r2SCAN+rVV10 gives a zero-bias junction of FE Hf<sub>0.5</sub>Zr<sub>0.5</sub>O<sub>2</sub>(001) (Pca2_1) with O-terminated IrO<sub>2</sub>(100) on both sides (8 cation planes thick, ordered alloy, rutile IrO2 strained to fit the film, abrupt single-domain model, polarization counted from cubic fluorite, with 1 O added for each outermost cation at its top interface, polarized toward the top interface, at the interface that the polarization points toward) (remark: not checked against measurements; the film reconstructed here) an areal density of O(film)–Ir(electrode) contacts of 7.6 per nm², a d<sub>min</sub>(O_film–Ir_electrode) of 1.81 Å, a mean contact distance between the film's oxygen and the electrode's iridium atoms of 1.87 Å, an areal density of Hf(film)–O(electrode) contacts of 2.5 per nm², a d<sub>min</sub>(Hf_film–O_electrode) of 2.21 Å and a mean contact distance between the film's hafnium and the electrode's oxygen atoms of 2.28 Å.